| Crystal | Space group | Method | Result |
|---|---|---|---|
| In3Pd4 | R-3 | r²SCAN, with independent particles | film extinction coefficient at 365 nm 2.03; n (film, λ = 365 nm) 2.01 |
| CuNi2O6Te | P1 | HSE | HSE06 BTE mean free path Λ_50 at 50% thermal conductivity accumulation at 300 K 45.6 nm; four-phonon scattering fraction for heat-carrying phonons at 300 K (BTE, HSE06) 6.7 % |